Computed values

r2SCAN+rVV10 run on OSG network (SiCOH) of composition Si27C18O45H54 with 1.5 silicon atoms per CH3 group, reaction Si-O + NH3 → Si-NH2 + H-O of one molecule with one Si-O bond, at one 1.61 Å bond picked as typical, with the attacked Si bonded to 4 O, and the leaving O to 2 Si at an angle of 139° to the bond, before the molecule comes (remark: the glass is a bond-switching model) finished: partial charge of the attacked silicon from Bader analysis = 3.26 e, net Bader charge on the departing O = -1.64 e
r2SCAN+rVV10 run on amorphous SiC:H dielectric whose H atomic fraction is 42% (represented by Si40C44H60), reaction Si-Si + H2O → Si-OH + H-Si of one molecule with one Si-Si bond, at one 2.4 Å bond picked as typical, with the attacked Si bonded to 1 H, 1 C and 2 Si, and the leaving Si to 3 C and 1 Si at angles of 89°, 111° and 119° to the bond, at the transition state (remark: the glass is a bond-switching model) finished: partial charge of the attacked silicon from Bader analysis = 1.56 e, net Bader charge on the departing Si = 1.80 e, AIM charge on the oxygen atom from the reactant molecule = -1.42 e, atoms-in-molecules (AIM) net charge of the transferred hydrogen = 0.59 e
r2SCAN+rVV10 run on Si40O40N18C10H14 model of amorphous SiOCN with 11 at.% hydrogen, reaction Si-N + HCl → Si-Cl + H-N of one molecule with one Si-N bond, at one 1.81 Å bond picked as typical, with the attacked Si bonded to 2 O and 2 N, and the leaving N to 3 Si at angles of 106° and 127° to the bond, before the molecule comes (remark: the glass is a bond-switching model) finished: partial charge of the attacked silicon from Bader analysis = 3.16 e, net Bader charge on the departing N = -2.30 e
r2SCAN+rVV10 run on amorphous SiCN:H with a hydrogen content of 39 at.% (simulation cell Si36N22C28H54), reaction Si-H + H2 → Si-H + H2 of one molecule with one Si-H bond, at one 1.48 Å bond picked as typical, with the attacked Si bonded to 1 H, 1 N and 2 C, and the leaving H to 1 Si, before the molecule comes (remark: the glass is a bond-switching model) finished: partial charge of the attacked silicon from Bader analysis = 2.81 e, net Bader charge on the departing H = -0.67 e
r2SCAN+rVV10 run on amorphous SiO2, reaction Si-O + H2 → Si-H + H-O of one molecule with one Si-O bond, at one 1.64 Å bond picked for a low product, with the attacked Si bonded to 4 O, and the leaving O to 2 Si at an angle of 157° to the bond, before the molecule comes (remark: a learned potential made the glass) finished: partial charge of the attacked silicon from Bader analysis = 3.26 e, net Bader charge on the departing O = -1.64 e
r2SCAN+rVV10 run on fluorosilicate glass (SiOF) with 7% F (modelled as Si36F8O68), reaction Si-O + H2O → Si-OH + H-O of one molecule with one Si-O bond, at one 1.62 Å bond picked for a low transition state, with the attacked Si bonded to 1 F and 3 O, and the leaving O to 2 Si at an angle of 135° to the bond, in the product (remark: the glass is a bond-switching model) finished: partial charge of the attacked silicon from Bader analysis = 3.27 e, net Bader charge on the departing O = -1.46 e, AIM charge on the oxygen atom from the reactant molecule = -1.48 e, atoms-in-molecules (AIM) net charge of the transferred hydrogen = 0.66 e